{"formula": "rock-salt AgCl", "sg": "Fm-3m", "xc": "r2SCAN", "formation energy [eV per atom]": -0.6, "experimental value": "formation enthalpy -127.07 kJ/mol (cerargyrite, 298 K)"}
{"formula": "c-indium oxide", "xc": "r2SCAN0", "isotropic shear modulus [GPa]": 71.2, "orientation-averaged Young's modulus [GPa]": 190, "Poisson's ratio of a randomly oriented polycrystal": 0.331, "elastic constant C11 [GPa]": 279, "elastic constant C12 [GPa]": 141, "elastic constant C13 [GPa]": 141, "experimental value": "In2O3 (phase not stated): Young's modulus 160.03 GPa (film, 298 K, crystallised by plasma bombardment at -800 V bias, on glass, 30 nm indentation depth, nanoindentation)"}